## Sr8BaLaZn2 (space group I4/mmm)
r²SCAN+SOC results
D(E) averaged from about 0.4 eV below to about 0.4 eV above E<sub>F</sub>: 1.278 states/eV per atom
Sr<sub>4</sub>LaZn–Sr<sub>4</sub>BaZn mixing energy (P4/mmm endmembers as reference): 22.30 meV per atom

## trigonal V<sub>2</sub>PbSrO<sub>8</sub> (space group P-3, no. 147)
HSE06 results
computed lowest direct bandgap: 3.975 eV

## trigonal GePb<sub>2</sub>Te<sub>3</sub> (space group P-3m1, no. 164)
vdW-DF3-opt1 results
lowest q = 0 optical phonon frequency ν<sub>opt</sub> (minus sign if imaginary): -25.96 cm^-1

## rhombohedral Ge<sub>3</sub>Sn<sub>6</sub>C (space group R3m, no. 160)
PET-OMAD-S (machine-learned potential) results
lowest q = 0 optical phonon frequency ν<sub>opt</sub> (minus sign if imaginary): 25.23 cm^-1

## trigonal Zr<sub>2</sub>HfBa<sub>3</sub>O<sub>9</sub> (space group P-3m1, no. 164)
PBEsol results
G<sub>VRH</sub>: 100.5 GPa
Young's modulus E in the Hill approximation: 250.8 GPa
elastic stiffness constant C<sub>11</sub>: 294.0 GPa
elastic stiffness constant C<sub>12</sub>: 94.79 GPa
elastic stiffness constant C<sub>13</sub>: 106.8 GPa

## tetragonal Zr<sub>4</sub>Lu (space group I4/m, no. 87)
r²SCAN+SOC results
ΔH<sub>f</sub>: 0.1 eV per atom

## trigonal AuGeBi (space group P3m1, no. 156)
HSE06 results
remark: without LO-TO splitting
highest-frequency Γ mode without LO–TO splitting: 167 cm^-1

## Ti3S2Te4 (space group P3m1), at 6 GPa
HSE06 results
remark: doubtful: the average over energy may be far from the value at the Fermi level itself, and can even change the other way
D(E) averaged from about 0.2 eV below to about 0.2 eV above E<sub>F</sub>: 0.280 states/eV per atom